Formula & Space group & System & Theory & Result \\
\hline
V2WHfSi4 & Pmm2 & - & GGA-PBEsol & Debye temperature (elastic) 346.5 K \\
Cu2PbSeS2 & Cc & - & HSE & E_form -0.3 eV per atom \\
MgIr2Sc4 & R-3m & with the lattice vectors of Sc4Ir2Zn & r²SCAN & mean NN distance 2.722 angstrom; average distance from the Mg site to its 14 nearest neighbors 3.007 angstrom \\
Zn3Cd3S2Se4 & Cm & - & MACE-MPA-0 (machine-learned potential) & bulk modulus B0 50 GPa \\